DFT results

At the HSE06 level, AuCo4InS8 [F-43m] (at 4 GPa) shows a theoretical lowest direct bandgap of 1.995 eV.
At the SevenNet-0+D3(BJ) (machine-learned potential) level, Zn<sub>4</sub>SeS<sub>3</sub> [P-43m, no. 215] (under 10 GPa) shows a cell volume per atom of 18.2 A^3/atom.
At the WC level, ZnGaPS [R3m, no. 160] (biaxial ε<sub>∥</sub> = -1.5%, (0001) plane) shows a cell volume per atom of 19.5 A^3/atom.
According to r2SCAN, CdMnTe2 [P-3m1] (remark: doubtful: it includes the strain energy of another functional's geometry) has an E<sub>form</sub> of -0.43 eV per atom.